solid GeO2 (P42/mnm), etch reaction GeO2(s) + 4 HCOOH(g) → Ge(HCOO)4(g) + 2 H2O(g) by rev-vdW-DF2//r²SCAN+rVV10 (remark: only r2SCAN+rVV10 has a lab check's verdict) -> net reaction energy per atom removed 0.83 eV